DFT results

We ran PBEsol on a (11-20)-oriented film of Ag₃Al (about 9 Å thick, with Mg for the outermost Ag) and found that its mean nearest-neighbour distance is 2.688 angstrom, its vertical distance between the top and bottom atoms is 7.307 angstrom and its substituent–host nearest-neighbor distance in the film is 2.695 angstrom.
We ran PBEsol on a Pd dopant on a Cu site in Ti₆CuZn [P4/mmm] (1 in 4) and found that its average DOS within approximately ±0.4 eV of the Fermi level is 1.359 states/eV per atom.
We ran vdW-DF-C09 on N substituting for O (site 4 of 4) in LiInW2O8 [C2/c] (1 in 32) and found that its net spin magnetisation per cell is 1 μ_B and its largest atomic spin magnetic moment is 0.646 μ_B.
When the (11-20) surface plane of TaFeGe [P6₃mc] (6.1 Å film) is calculated with HSEsol, the calculated electronic band gap is 0.00 eV.